{"formula": "WVC", "sg": "I-4m2", "xc": "PBE", "density of states within about 0.2 eV of the Fermi level [states/eV per atom]": 0.662}
{"formula": "Pd", "sg": "Fm-3m", "case": "at 5 GPa", "xc": "PBEsol", "density of states within about 0.2 eV of the Fermi level [states/eV per atom]": 2.081, "mean Fermi velocity [10⁵ m/s]": 3.054, "Drude plasma energy (mean over directions) [eV]": 7.646, "resistivity times mean free path, ρλ (mean over directions) [10⁻¹⁶ Ω m²]": 3.978, "observed": "Pd (Fm-3m) at ambient pressure: plasma energy = 6.5 eV (crystalline, Drude fit)"}
{"formula": "L12 LaSn3", "sg": "Pm-3m", "xc": "revPBE", "remark": "doubtful", "density of states within about 0.2 eV of the Fermi level [states/eV per atom]": 0.621, "mean Fermi velocity [10⁵ m/s]": 5.936}
{"formula": "NbTaC", "sg": "P3m1", "xc": "LDA", "density of states within about 0.2 eV of the Fermi level [states/eV per atom]": 0.323, "mean Fermi velocity [10⁵ m/s]": 3.374}
{"formula": "A15 SnV3", "xc": "PBEsol", "density of states within about 0.2 eV of the Fermi level [states/eV per atom]": 1.454, "elastic constant C11 [GPa]": 224.3, "elastic constant C12 [GPa]": 156.9, "elastic constant C44 [GPa]": 4.40}
{"formula": "Hf2AlNbN4", "sg": "I-4m2", "xc": "PBEsol", "density of states within about 0.2 eV of the Fermi level [states/eV per atom]": 0.223, "shear modulus (Hill average) [GPa]": 171.4, "Young's modulus (Hill average) [GPa]": 427.6, "elastic constant C11 [GPa]": 587.0, "elastic constant C12 [GPa]": 127.5, "elastic constant C13 [GPa]": 121.4}
{"formula": "tetragonal diplatinum silicide", "case": "under an applied pressure of 5 GPa", "xc": "LDA", "density of states within about 0.2 eV of the Fermi level [states/eV per atom]": 0.245, "mean Fermi velocity [10⁵ m/s]": 10.51}
{"formula": "fcc scandium dihydride", "xc": "MS2", "density of states within about 0.2 eV of the Fermi level [states/eV per atom]": 0.222, "mean Fermi velocity [10⁵ m/s]": 5.967}